rev-vdW-DF2 run on SiH2CH3 adsorbed on the Co/Si-terminated (100) surface of CoSi at an acetylacetonate precoverage of 2.6 nm⁻², 1.56 nm² cell, acac: acetylacetonate finished: shortest bond from adsorbate Si to surface Co = 2.27 Å, shortest bond from adsorbate Si to surface Si = 2.76 Å, shortest bond from adsorbate H to surface Co = 1.55 Å, C-H bond length within the adsorbate = 1.10 Å, C-Si bond length within the adsorbate = 1.90 Å, longest Si-H bond length within the adsorbate = 1.72 Å